Calculated properties

interstitial H near the interface of amorphous HfO2 on amorphous In2O3, 2.1 Å into the amorphous HfO2 from interface 1, bonded to 1 O at charge +1, bonded to 2 Hf + 1 In at charge -1, Fermi level at the VBM of amorphous In2O3, against H2 molecules by r2SCAN (remark: one site in one model; not checked against measurements) -> formation energy (charge +1) -2.49 eV
gaseous CrO2(OiPr)2, name: diisopropoxodioxochromium by ωB97X-D3(BJ) -> zero-point energy 5.610 eV
*CCHCHCHCCHCHC → *CCHCHCCCHCHC + *H over Pt(111) by r²SCAN+rVV10//rev-vdW-DF2 (remark: the same calculation in rev-vdW-DF2 missed its lab check) -> activation barrier from the adsorbed reactant 0.85 eV
bixbyite In2O3 (space group Ia-3), Au on In's site, on the In site with 6 O neighbours at a mean 2.19 Å, net spin 1 μB at charge +1 and 0 μB at charge 0, in a metastable form at charge +1 by r2SCAN (remark: one charge is never the lowest (negative U)) -> mass-weighted displacement ΔQ between the charge states (+1/0) 2.53 amu^½ Å, largest displacement of an atom between the charge states (+1/0) 0.24 Å
2H-MoSe2, Ir replacing Mo by HSE06 (remark: a further charge may be stable) -> highest stable charge 1 e
amorphous Ga2O3, Ga atom (bonded to 4 O; 3.27 Å from the defect) at an O vacancy (charge 0; the missing O was bonded to 3 Ga; nearest metals Ga at 1.6 Å, Ga at 1.8 Å, Ga at 2.1 Å, Ga at 3.1 Å and Ga at 3.3 Å) by r2SCAN (remark: such values missed their lab check; a learned potential made the glass) -> quadrupole coupling C_Q of ⁷¹Ga 18.1 MHz, field-gradient asymmetry η 0.86
monoclinic ZrO2 (space group P21/c), vacant O site adjacent to Ti replacing Zr, charge +1, spin 1/2, on the O site with 3 Zr at a mean 2.09 Å, about C1 symmetry, nucleus: O with 1 Ti at 2.02 Å and 3 Zr at 2.15 to 2.27 Å, 2.02 Å from the atom with the most spin by PBEsol on HSE06 geometries -> isotropic ¹⁷O hyperfine coupling a -0.56 MHz, axial ¹⁷O hyperfine coupling b (A∥ = a + 2b) -3.00 MHz, quadrupole coupling eQVzz/h of ¹⁷O -0.90 MHz, net spin on the atom (in its Voronoi cell) 0.016 electrons
2H-WSe2 (P63/mmc) with Hf on 4.17% of the W sites (6.7×10²⁰ cm⁻³), bulk layered crystal, periodic array of neutral dopants, at the undoped r2SCAN+rVV10 lattice, no spin-orbit coupling by r²SCAN on r²SCAN+rVV10 geometries (remark: not checked against measurements) -> shift on doping of the lowest level into which the valence band edge splits -0.561 eV, spectral weight of the lowest level into which the valence band edge splits 12 %, shift on doping of the second-lowest level into which the valence band edge splits 0.128 eV, spectral weight of the second-lowest level into which the valence band edge splits 86 %
Ge(111) with one H on each top Ge atom, etch step (*Ge)GeCl3 + Cl(g) → *Ge• + GeCl4(g) (Cl• breaking the last Ge-Ge back bond), 1.25 nm² cell by HSE06-D3(BJ)//r²SCAN+rVV10 (remark: not checked against measurements; its electronic state is in doubt; without the halogen atom's spin-orbit coupling) -> reaction energy (from the separated reactants to the separated products) -0.50 eV, reaction energy (from the separated reactants to the adsorbed products, before desorption) -0.97 eV
hafnium zirconium oxide HfZrO4 (space group Pc), H interstitial adjacent to Mg replacing Hf, net spin 1 μB at charge -2 and 0 μB at charge -3 by DD-r²SCAN (remark: one charge is never the lowest (negative U); a lower electronic state was found; the pair isn't bound at some charges; such values missed their lab check) -> relaxation energy (charge -2, from the geometry of charge -3) 2.37 eV, relaxation energy (charge -3, from the geometry of charge -2) 3.15 eV
amorphous In-Ga-Zn-O (In:Ga:Zn = 1:3:2), metal atom (of those within 4 Å) whose 1s level changes most at an O vacancy (charge +2) by LAK ΔSCF on r²SCAN geometries (remark: not checked against measurements; a learned potential made the glass; without the cell's charged background, about 0.2 eV higher per unit of positive charge; some sites include a lasting rearrangement of the glass) -> core-level Zn 2p binding-energy shift (relative to its element's mean in the defect-free film, mean over 13 sites where that is Zn) 0.30 eV, core-level Zn 2p binding-energy shift (relative to its element's mean in the defect-free film, lowest of 13 sites where that is Zn) -0.62 eV, core-level Zn 2p binding-energy shift (relative to its element's mean in the defect-free film, highest of 13 sites where that is Zn) 1.25 eV, core-level Zn 2p binding-energy shift (relative to its element's mean in the defect-free film, mean over the 4 sites where it's bonded to 3 O) 0.75 eV, core-level Zn 2p binding-energy shift (relative to its element's mean in the defect-free film, mean over the 7 sites where it's bonded to 4 O) 0.02 eV
diffusion of subsurface O toward the Sc-terminated ScSi(010) surface, axes c < a < b, the most weakly bound atom of an adsorbed layer of 5.2 O atoms/nm² (3 per cell), with the others left on the surface, from its most stable site 2.15 to 4.3 Å deep to that up to 2.15 Å deep by RPBE + harmonic transition-state theory on rescaled rev-vdW-DF2 geometries and vibrations (remark: not checked against measurements; metastable, as a structure with a displaced host atom lies lower; rough, as the saddle is mainly a motion of other atoms; the saddle leads to a state with a displaced host atom) -> log10 of the rate constant in s⁻¹ (200 °C) 6.3, log10 of the rate constant in s⁻¹ (300 °C) 7.5, log10 of the rate constant in s⁻¹ (400 °C) 8.3
hydroxylated m-HfO2(-111) surface with terminal OH, bridging OH and H2O coverages of 2.3, 2.3 and 2.3 nm⁻², F atom (bonded to Hf of the surface) of reacted F2 (split into 2 × F (on Hf)), coverage 0.76 per nm² by r²SCAN on r²SCAN+rVV10 geometries (remark: other products may be lower) -> Bader charge of F (ground state) -0.71 e, Bader charge of F (with the core hole, counting its charge) 0.03 e, adsorbate's gain of Bader electrons with the core hole (which overstates the charge transfer) 0.26
W(NtBu)2(NMe2)2 adsorbed on Si(100)-(2×1), with one NH2 and one H on each dimer, and every NH2 on the same side of the row, coverage 0.42 per nm², intact by RPBE-D3//r²SCAN+rVV10 (remark: not checked against measurements) -> adsorption energy (negative if bound) -0.80 eV
Ga_Si near the interface of the Si3N4-capped polar faces of GaN, 1.7 Å into the amorphous Si3N4 from interface 1, the Ga face, (0001), of GaN against Si3N4, at a site bonded to 4 N by TASK (remark: one site in one model; one charge is only metastable; the glass itself may hold the carrier; involves a charge at which the stack's own anions bond to each other; the same calculation in HSE06 missed its lab check) -> transition level above valence band of GaN (+1/0) -0.58 eV
lutetium aluminum silicide LuAlSi (space group Cmcm) by TASK (remark: not checked against measurements) -> Fermi surface area summed over both spins 16.0 Å⁻², mean Fermi velocity 8.47 ×10⁵ m/s, density of states at the Fermi level 0.233 states/(eV atom)
non-crystalline In-Ga oxide of metal composition In:Ga = 1:2, Ga atom (bonded to 4 O; 2.84 Å from the defect) at an O vacancy (charge +2; the missing O was bonded to 1 In and 2 Ga; nearest metals Ga at 2.1 Å, Ga at 2.4 Å, Ga at 2.8 Å, In at 3.2 Å and Ga at 3.4 Å) by r2SCAN (remark: such values missed their lab check; a learned potential made the glass; includes a lasting rearrangement of the glass) -> quadrupole coupling C_Q of ⁷¹Ga 14.3 MHz, field-gradient asymmetry η 0.78
bare anatase TiO2(101) slab, ordered monolayer of the phosphonic acid C6H6F9O3P (R-PO(OH)2 → RPO3H* + H*, R = 1H,1H,2H,2H-perfluorohexyl, H* on a surface anion) by rev-vdW-DF2 (remark: not checked against measurements; a small difference, which magnifies errors) -> reaction energy per added molecule (on going from 2.07 to 2.58 per nm², negative if favourable) -3.0 eV, reaction energy per added molecule (on going from 2.58 to 3.45 per nm², negative if favourable) -2.4 eV
Rh(CH2CHCH2)(CH2CHCH) adsorbed on the mixed aluminum/rhodium-terminated (110) face of RhAl already carrying 11.9 aluminum adatoms per square nanometer, 1.01 nm² cell by rev-vdW-DF2 (remark: this method missed its lab check on clean surfaces) -> formation energy (against Rh(s), CH4(g) and H2(g)) 4.76 eV, change in adsorption energy from the clean surface (positive if weaker) -0.28 eV
S diffusion along the Σ11 (113)[1-10] symmetric tilt grain boundary in fcc Au by r2SCAN (remark: this method missed its lab check) -> migration barrier of the pair of substitutional S and a vacancy on Au sites (along [1-10]) 0.56 eV, migration barrier of the pair of substitutional S and a vacancy on Au sites (along [33-2]) 0.65 eV, migration barrier of the S interstitial or interstitialcy (along [1-10]) 0.46 eV, migration barrier of the S interstitial or interstitialcy (along [33-2]) 0.56 eV
hydroxyl-terminated α-Al2O3(0001) at a bridging OH coverage of 15.3 nm⁻², C atom (in a molecule with no bond to the surface; bonded to H and 2 C; one of 3 alike) of intact adsorbed Ir(acac)3, coverage 0.73 per nm² by PBEsol ΔSCF on r²SCAN+rVV10 geometries (remark: not checked against measurements) -> core-level C 1s binding-energy shift (relative to C bonded to H and 2 C in gaseous Ir(acac)3) -0.53 eV
alpha-quartz SiO2 (space group P3221), Ge on Si's site next to interstitial K, charge 0, spin 1/2, about C1 symmetry, nucleus: K with 8 O at 2.43 to 2.88 Å, part of the defect, 3.09 Å from the atom with the most spin by r²SCAN on HSE06 geometries (remark: this charge is never the stable one) -> quadrupole coupling eQVzz/h of ³⁹K -4.93 MHz, net spin on the atom (in its Voronoi cell) 0.001 electrons
RuF5 adsorbed on Al-terminated RuAl(100) precovered with 14.9 H per nm², 1.07 nm² cell by rev-vdW-DF2 (remark: this method missed its lab check on clean surfaces; the layer rearranges into a higher form than its reference, and a lower one may exist) -> adsorption energy (negative if bound) -9.24 eV
amorphous In-Ga-Zn oxide (In:Ga:Zn = 2:1:2), Ga atom (bonded to 5 O; to 4 O without the defect; 3.13 Å from the defect) at interstitial H (charge +1; as a hydroxyl; nearest metals Zn at 2.4 Å, Zn at 2.5 Å, Zn at 2.5 Å, In at 2.6 Å and In at 3.0 Å) by LAK on r²SCAN geometries (remark: such values missed their lab check; a learned potential made the glass; includes a lasting rearrangement of the glass) -> quadrupole coupling C_Q of ⁷¹Ga -22.4 MHz
clean Co(0001) surface, Co atom (bonded to 7 C, and to 2 Co of the surface) of intact adsorbed CoCp(CO)2, coverage 1.19 per nm² by r²SCAN ΔSCF on r²SCAN+rVV10 geometries (remark: its lab check passed, but had no case like this; less sure for a transition metal in a compound) -> core-level Co 2p3/2 binding-energy shift (relative to the substrate's own line) 0.68 eV, initial-state part of the Co 2p3/2 shift (relative to the substrate's own line) 0.14 eV, final-state (screening) part of the Co 2p3/2 shift (relative to the substrate's own line) 0.54 eV
intermediate (IM) on the aqueous-phase pathway for Cd–Se bond breaking by HF in the Cd(OH)(H2O)2-SeH cluster model of CdSe, 3 further explicit waters, etchant at 1 mol/L, a path on which the metal first binds the new group; at this point: with the bond whole and a new group other than water on the metal by B3LYP-D4/C-PCM -> Cd-Se distance (bond to the leaving group) 2.547 Å, Cd-F distance (new bond) 2.199 Å, angle between the new bond and the bond to the leaving group 123 degrees
β-ZrF4(100) with one added ZrF4 unit, reaction Zr* + 4 F* + 4 SiBr4(g) → ZrBr4(g) + 4 SiFBr3(g) at the added Zr atom (originally bonded to 6 F), 1.54 nm² cell by ωB97M-V//r²SCAN+rVV10 (remark: r2SCAN+rVV10 missed its lab check on which materials etch) -> overall reaction energy per atom removed 0.75 eV
bare Ni(111) surface, ordered monolayer of the phosphonic acid C6H7O3P (R-PO(OH)2 → RPO3H* + ½ H2, R = phenyl), 3.21 molecules per nm², 1 per cell by BEEF-vdW on rev-vdW-DF2 geometries (remark: not checked against measurements; uncertain by about 0.2 μB) -> change in the ferromagnetic slab's spin moment on coating 0.3 μB per molecule
nitrided SiO2 on Si(001), O atom (bonded to 2 Si at 1.61 to 1.63 Å with an angle of 142°; 2.1 Å from the defect's centre; 5.5 Å into the amorphous SiO2 from the other interface) at a Si dangling bond (backed by three O) with added Cl (charge 0; 5.7 Å into the amorphous SiO2 from the interface) in a stack by r²SCAN ΔSCF on HSE06 geometries (remark: atoms' shifts narrowly missed their lab check; one small model of the interface) -> core-level O 1s binding-energy shift (relative to the same atom without the defect) 0.30 eV
aluminum nitride AlN, Ti replacing Al adjacent to O replacing N, charge -1, spin 3/2, about C1 symmetry, nucleus: N with 4 Al at 1.85 to 1.91 Å, 3.51 Å from the atom with the most spin by HSE06 -> net p spin on the atom (in its PAW sphere) 0.039 electrons
gas-phase oxidative addition NbCp(CO)3 + H2O → NbHCp(OH)(CO)3 by r²SCAN-D4//ωB97X-D3(BJ) (remark: the same calculation in ωB97M-V missed its lab check on activation energies) -> activation enthalpy at 298 K (from separated reactants, singlet path) 11.1 kJ/mol
aqueous species WO2(C2H2O3)(OH)(H2O)⁻, octahedral, singlet, ligand bound by 1 alcohol O and 1 carboxyl O; ligand, in any protonation state: glycolate by B3LYP-D4/C-PCM with 12 explicit outer waters -> number of hydrogen bonds accepted from the outer waters 7